We ran BLYP on cubic SrCaPtZn (space group F-43m) and found that its E_form is -0.70 eV/atom. When trigonal CdBe5S5Se (space group P3m1) is calculated with PET-OMAD-S (machine-learned potential), the E_form is -0.91 eV/atom. When rhombohedral Cd3Hg2Te5 (space group R3m) is calculated with DFT-LDA, the E_form is -0.28 eV/atom. When Fe2Sn3Si (space group I4mm) is calculated with PET-OMat-S (machine-learned potential), the E_form is 0.08 eV/atom.